Calculated properties

Compound	Symmetry	Case	Functional	Remark	Result
In2Ga2PSb3	P3m1	-	DFT (r2SCAN)	-	a 4.355 Å; unit cell dimension c 14.41 Å; mass density 5.372 g/cm3; avg. NN distance rNN 2.600 Å; minimum interatomic distance 2.383 Å
Mg-La-Zn compound MgLaZn	P31m	Li replacing Zn (LiZn) (next to 6 La and 3 Mg), 1 in 9	DFT (PBEsol)	-	N(E) within ~0.4 eV of EF 0.839 states/eV per atom
SrAlO3 (strontium aluminum oxide)	Pm-3m	-	hybrid DFT (HSE06)	-	isotropic Poisson ratio (VRH) 0.282; polycrystalline longitudinal elastic wave velocity vl 7.536 km s⁻¹; aggregate shear-wave velocity VS 4.150 km s⁻¹; θD^el 620.9 K
Ti-Co-Sn compound TiCoSn	P63/mmc	(10-10) face, 11.4 Å film	DFT (r2SCAN)	-	work function 4.9 eV
T2-Ta5B2Si	-	-	SCAN+rVV10	-	N(E) within ~0.4 eV of EF 0.320 states/eV per atom
Ir-Rh-Zn compound IrRh2Zn	I-4m2	(1 0 0) face, 5.7 Å film	TM	-	calculated band-gap energy 0.0 eV
Cd2GeAs4	Pnma	Mo replacing Cd (MoCd), 1 in 8	hybrid DFT (HSE06)	doubtful: the run may have ended in a false, metastable or unconverged electronic or spin state	calculated energy of the lowest unoccupied state relative to the highest occupied state 0.000 eV
Ga2TeS	-	2D form	DFT (PBEsol)	-	hole effective mass mh* harmonically averaged over directions 0.208 m₀; frequency of the highest optical mode at Γ in the computed cell 335.6 cm-1
MgGa2SnN4 (magnesium gallium tin nitride)	Pm	-	r2SCANh	-	calculated width of the largest electronic gap close to EF 2.083 eV; calculated energy of the lowest unoccupied state relative to the highest occupied state 2.083 eV
RbTlBr3 (rubidium thallium bromide)	R-3	Ba replacing Rb (BaRb), 1 in 6	AM05	doubtful: the moment doesn't fit the electron count, so bands are partly filled on this k-mesh	total magnetic moment per cell 0.523 μB; highest spin magnetic moment among all atomic sites 0.121 μB
wurtzite ZnS	-	Cr replacing Zn (CrZn), 5.56% Cr	optB88-vdW	-	total magnetic moment per cell 4 μB; highest spin magnetic moment among all atomic sites 3.730 μB
YIr2P2 (yttrium iridium phosphide)	-	film, in (100) orientation,, about 8 Å thick (on the ordered crystal's own axes), with Rh for the outermost Ir	N12	-	N(E) within ~0.2 eV of EF 0.494 states/eV per atom
Sc-Mn-Cu compound Sc5MnCu4	P4/mmm	-	MACE-MPA-0 (machine-learned potential)	without LO-TO splitting	top zone-centre optical mode 177 cm-1
Nb-W compound NbW2	Cmmm	-	SOGGA	-	N(E) within ~0.2 eV of EF 0.438 states/eV per atom
Cs3Ag2Cl3Br2	I4/mmm	-	hybrid DFT (HSE06)	-	V/N 38 Å³/atom
V-Pt-Ni compound VPt14Ni	P4/mmm	neutral Pt-site vacancy (v_Pt) (site 4 of 5), 32-atom cell	DFT (PBEsol)	-	N(E) within ~0.4 eV of EF 1.247 states/eV per atom; spin polarization around the Fermi energy -5.05 %; total magnetic moment per cell 1.907 μB; highest spin magnetic moment among all atomic sites 0.524 μB